Computed values

According to r2SCAN+rVV10, the reaction [C4H9O3P]H* + Ru(EtCp)2 → [C4H9O3P]Ru(EtCp)* + EtCpH (Ru(EtCp)2 = bis(ethylcyclopentadienyl)ruthenium) at a full inhibitor layer of butylphosphonic acid (bound by BuPO3H2 + OH* → PC4H10O3* + H2O; 0.7 per nm²) on methylated a-SiO2 (SiOCH model) with 2.8 Si-CH3 and 1.4 OH per nm² (1.45 nm² cell) (remark: not checked against measurements; one patch of a glass that a learned potential made; the slab may have a lower form) has a transition-state energy relative to the separated reactants of 1.18 eV, a surface reaction barrier starting from the adsorbed state of 2.08 eV, a reaction energy before product desorption, relative to the separated reactants of 0.16 eV and a reaction energy from the separated reactants to the separated products of 1.54 eV.

According to optB88-vdW//r2SCAN+rVV10, the reaction O-H* + Hf(NMe2)4 → O-Hf(NMe2)3* + HNMe2 (Hf(NMe2)4 = tetrakis(dimethylamido)hafnium) at a full inhibitor layer of aniline (bound by aniline + OH* → C6H6N* + H2O; 4.5 per nm²), less one molecule per cell, on amorphous Al2O3 with 7.2 OH per nm² (1.11 nm² cell) (remark: not checked against measurements; from a constrained structure, not a true saddle; one patch of a glass that a learned potential made; the slab has a lower form) has a transition-state energy relative to the separated reactants of 3.65 eV and a surface reaction barrier starting from the adsorbed state of 4.65 eV.

According to ωB97M-V//r2SCAN+rVV10, the reaction O-H* + Hf(OtBu)4 → O-Hf(OtBu)3* + tBuOH (Hf(OtBu)4 = tetrakis(tert-butoxo)hafnium) at a full inhibitor layer of ethanol (bound by EtOH + OH* → C2H5O* + H2O; 5.9 per nm²) on a-HfO2 with a surface OH coverage of 6.7 per nm² (1.19 nm² cell) (remark: not checked against measurements; a lower path may exist; from a constrained structure, not a true saddle; one patch of a glass that a learned potential made) has a transition-state energy relative to the separated reactants of 4.13 eV and a ΔETS, inhibited minus uninhibited surface, each at its best site of 6.25 eV.

According to optB88-vdW//r2SCAN+rVV10, the reaction Ru(EtCp)(dmpd) → Ru(EtCp)* + dmpd* (Ru(EtCp)(dmpd) = (2,4-dimethylpentadienyl)(ethylcyclopentadienyl)ruthenium) at a full inhibitor layer of pyridine (bound by pyridine → C5H4N* + ½ H2; 4.5 per nm²), less one molecule per cell, on clean TiN(100) surface (1.78 nm² cell) (remark: not checked against measurements; a structure isn't fully relaxed; from a constrained structure, not a true saddle) has a transition-state energy relative to the separated reactants of 6.31 eV and a ΔETS, inhibited minus uninhibited surface, each at its best site of 6.32 eV.

According to rev-vdW-DF2//r2SCAN+rVV10, the reaction Hf(NMe2)4 → C8H23HfN4* + H* (by C-H scission; Hf(NMe2)4 = tetrakis(dimethylamido)hafnium) at a full inhibitor layer of 2,2,6,6-tetramethyl-3,5-heptanedione (enol) (bound by Hthd → C11H19O2* + ½ H2; 1.9 per nm²), less one molecule per cell, on Ru (0001), bare (1.57 nm² cell) (remark: not checked against measurements) has a transition-state energy relative to the separated reactants of -0.55 eV, a surface reaction barrier starting from the adsorbed state of 0.36 eV, a ΔETS, inhibited minus uninhibited surface, each at its best site of 2.28 eV and a reaction energy before product desorption, relative to the separated reactants of -0.94 eV.

According to optB88-vdW//r2SCAN+rVV10, the reaction [C5H7O2]* + HfCp2Cl2 → Cl* + [C5H7O2]Hf(C5H5)2Cl (HfCp2Cl2 = dichlorobis(cyclopentadienyl)hafnium) at a full inhibitor layer of acetylacetone (enol) (bound by Hacac + NH2* → C5H7O2* + NH3; 3.4 per nm²), less one molecule per cell, on amorphous Si3N4 with 4.3×10¹⁴ cm⁻² NH2 and 4.3×10¹⁴ cm⁻² NH (1.16 nm² cell) (remark: not checked against measurements; a higher saddle may lie on the way; from a constrained structure, not a true saddle; its edge-sharing tetrahedra may be unusually reactive; one patch of a glass that a learned potential made; the slab has a lower form) has a transition-state energy relative to the separated reactants of 2.46 eV and a surface reaction barrier starting from the adsorbed state of 3.72 eV.

According to RPBE//r2SCAN+rVV10, the reaction Si(OH)(OtBu)3 → C12H27O4Si* + H* (by C-H scission; Si(OH)(OtBu)3 = tris(tert-butoxy)(hydroxy)silane) on bare W(110) (1.13 nm² cell) (remark: r2SCAN+rVV10 missed its lab check on barriers; crowded by its periodic images) has a transition-state energy relative to the separated reactants of 2.03 eV.

According to r2SCAN+rVV10, the reaction Ta(NMe2)5 → C10H29N5Ta* + H* (by C-H scission; Ta(NMe2)5 = pentakis(dimethylamido)tantalum) at a full inhibitor layer of butanethiol (bound by BuSH → C4H9S* + ½ H2; 6.1 per nm²), less one molecule per cell, on Cu (111), bare (1.48 nm² cell) (remark: not checked against measurements; a surface atom is drawn up, over an unknown barrier; from a constrained structure, not a true saddle) has a transition-state energy relative to the separated reactants of 3.12 eV, a surface reaction barrier starting from the adsorbed state of 3.72 eV and a ΔETS, inhibited minus uninhibited surface, each at its best site of 3.77 eV.